Computed values

r2SCAN meta-GGA run on Si5C2N4 in P31m, (10-10) surface (remark: may be polar) finished: γ_surf = 3.19 J m⁻²
r2SCAN meta-GGA run on cesium yttrium bismuth antimonide (Cs3YBiSb) in Pbcm, temperature: 300 finished: highest principal lattice thermal conductivity (LTC) at 300 K from an r2SCAN phonon BTE calculation = 0.52 W m⁻¹ K⁻¹, isotropic average of the lattice thermal conductivity tensor at 300 K without isotopic disorder (phonon Boltzmann equation, r2SCAN meta-GGA) = 0.37 W m⁻¹ K⁻¹, four-phonon scattering fraction for heat-carrying modes at 300 K from the Boltzmann transport equation with r2SCAN = 11.9 %, MFP below which phonons contribute 50% of κ_lat at 300 K (r²SCAN, BTE) = 9.7 nm, a-axis lattice thermal conductivity at 300 K (r2SCAN, phonon BTE) = 0.30 W m⁻¹ K⁻¹, component of the lattice thermal conductivity tensor along b at 300 K (DFT-r2SCAN, BTE) = 0.29 W m⁻¹ K⁻¹
r2SCAN+rVV10 run on TlTaW2Te6 in P-62m finished: mean atomic volume = 29.9 Å³ per atom
r2SCAN+U run on MnAlBO4 in Pnma finished: calculated minimum direct energy gap = 4.22 eV
r2SCAN, from the Fermi surface run on niobium oxide (NbO2) in P21/c finished: ⟨ħω_p⟩ = 2.53 eV
r2SCAN+U+rVV10 run on manganese vanadium chloride (MnV5Cl12) in P-3m1 finished: shear modulus G = 14 GPa, Young's modulus of elasticity = 36 GPa
r2SCAN meta-GGA run on Ca3IrO6 in R-3 finished: mean atomic volume = 13.8 Å³ per atom
phonons alone in r2SCAN, at 300 K run on Ru4Si3 in I4/mmm, spin-orbit: if heavy finished: ρph(300 K) = 22.42 μΩ·cm, electron mean free path λ at 300 K (r2SCAN, with any SOC correction) = 7.7 nm
Boltzmann equation in PET-MAD, on a structure that the potential relaxed and DFT didn't run on bismuth copper oxide (Bi2CuO4) in P4/ncc, temperature: 300 finished: coherence fraction κC/κL at 300 K (MLIP, BTE) = 11.00 %, 4-phonon scattering normalised by total scattering for heat-transporting modes at 300 K (phonon Boltzmann equation, MLFF) = 8.0 %, phonon mean free path at 50% cumulative lattice thermal conductivity at 300 K (BTE, machine-learning potential) = 37.6 nm, a-axis lattice thermal conductivity at 300 K (BTE, machine-learned potential) = 3.35 W m⁻¹ K⁻¹, MLIP-based phonon thermal conductivity in the b direction at 300 K from Boltzmann transport theory = 3.35 W m⁻¹ K⁻¹, κph ∥ c (300 K, BTE, ML potential) = 3.73 W m⁻¹ K⁻¹
r2SCAN+U run on bismuth iron tantalum oxide (Bi2FeTa3O12) in Pc finished: magnetization M = 0.00 Bohr magnetons per atom
Boltzmann equation in PET-MAD, on a structure that the potential relaxed and DFT didn't run on MgGeN2 in Pna21, temperature: 300 finished: coherence fraction κC/κL at 300 K (MLIP, BTE) = 0.40 %, 4-phonon scattering normalised by total scattering for heat-transporting modes at 300 K (phonon Boltzmann equation, MLFF) = 1.8 %, phonon mean free path at 50% cumulative lattice thermal conductivity at 300 K (BTE, machine-learning potential) = 244.7 nm, a-axis lattice thermal conductivity at 300 K (BTE, machine-learned potential) = 62.00 W m⁻¹ K⁻¹, MLIP-based phonon thermal conductivity in the b direction at 300 K from Boltzmann transport theory = 60.34 W m⁻¹ K⁻¹, κph ∥ c (300 K, BTE, ML potential) = 68.07 W m⁻¹ K⁻¹
r2SCAN+rVV10 run on Pd2HfS6 in P3m1 finished: mean atomic volume = 19.9 Å³ per atom
r2SCAN, from the Fermi surface run on Ta4GeSi7 in P3212 finished: ⟨ħω_p⟩ = 3.12 eV
r2SCAN+rVV10 run on sodium cadmium phosphide (Na4CdP2) in P21/m finished: bulk modulus = 32 GPa
r2SCAN meta-GGA run on ordered KIn0.75Ga0.25P in Pm finished: shear modulus G = 13 GPa, Young's modulus of elasticity = 33 GPa
r2SCAN meta-GGA run on PdSiSe in Pca21 finished: mean atomic volume = 17.9 Å³ per atom